Computed values

SnSiO4 [P2], -4.5% uniaxial strain along [010], other dimensions held
functional: DFT-PBEsol
average electron effective mass: 0.44 m₀

chalcopyrite CuGaS₂
functional: DFT-PBE
average electron effective mass: 0.14 m₀
experimental value: electron mass 0.13 m_e (phase-shift-difference)

BiSeS [No. 12]
functional: DFT (r2SCAN)
average electron effective mass: 0.26 m₀

CdZn₃Te₄ [No. 8], -2.25% biaxial strain in the (001) plane
functional: revPBE
average electron effective mass: 0.10 m₀

TiSi₂C₃ [No. 156]
functional: DFT-PBEsol
average electron effective mass: 0.89 m₀

In₂O₃ [No. 148], +1.8% shear strain between [0001] and [11-20]
functional: DFT (r2SCAN)
average electron effective mass: 0.21 m₀
experimental value: unstrained In2O3 (Ia-3): electron mass 0.3 m_e (crystalline)

Ge₂SbScTe₅ [No. 156]
functional: DFT (LDA)
remark: doubtful: the gap is so narrow that the bands may be inverted
average electron effective mass: 0.43 m₀

SiO₂ [No. 70], +1% uniaxial strain along [100], other dimensions held
functional: DFT-PBEsol
average electron effective mass: 0.52 m₀
experimental value: SiO2 (amorphous): electron mass 0.5 m_e (film, tunnelling effective mass, thermally grown thin oxide, Fowler-Nordheim tunnelling)

2H-PbI2 [P-3m1]
functional: PBEsol+D3(BJ)
average electron effective mass: 0.28 m₀

SnGeO₄ [No. 82], on the lattice of SnSiO4
functional: revPBE
average electron effective mass: 0.56 m₀

NaCaHfNbO₆ [No. 216]
functional: DFT-PBEsol
average electron effective mass: 0.49 m₀

KF [No. 225], at 5 GPa
functional: DFT-PBEsol
average electron effective mass: 0.52 m₀

SnSi₄C₅ [No. 160], -0.75% biaxial strain in the (10-10) plane
functional: GFN1-xTB (tight binding)
remark: doubtful
average electron effective mass: 0.65 m₀

Zn₃InScO₆ [No. 160], +3% uniaxial strain along [11-20]
functional: DFT-PBEsol
average electron effective mass: 0.26 m₀

BiCl3, sheet, +1.6% uniaxial strain in its plane, at right angles to a shortest lattice vector, other dimensions held
functional: DFT-PBE
average electron effective mass: 0.83 m₀

Ba₃Mn₂O₈ [No. 166]
functional: DFT-PBEsol
average electron effective mass: 1.64 m₀

BaSnHf2O6 [P4/mmm]
functional: DFT-PBE
remark: doubtful
average electron effective mass: 0.82 m₀

Cu₂ScAlO₄ [No. 164]
functional: vdW-DF-C09
average electron effective mass: 0.57 m₀

WMoTe₄ [No. 164], +1.6% biaxial strain in the (0001) plane
functional: rev-vdW-DF2
remark: doubtful
average electron effective mass: 0.79 m₀

BaPt₂Se₃ [No. 92]
functional: DFT (LDA)
average electron effective mass: 0.95 m₀

Li₂PbHfSe₄ [No. 25], at 3 GPa
functional: GLLB-SC
remark: doubtful
average electron effective mass: 0.49 m₀

zinc-blende ZnSe [F-43m], +1.2% biaxial strain in the (001) plane
functional: LDA (VWN)
average electron effective mass: 0.08 m₀
experimental value: unstrained ZnSe (zincblende, F-43m): electron mass 0.14 m_e (300 K)

α-Si₃N₄ [No. 159], +2.4% biaxial strain in the (10-10) plane
functional: DFT (LDA)
average electron effective mass: 0.56 m₀
experimental value: Si3N4 (amorphous): electron mass 0.5 m_e (film, approximate value)

NaInO₂ [No. 166], -1% uniaxial strain along [11-20]
functional: LAK
average electron effective mass: 0.30 m₀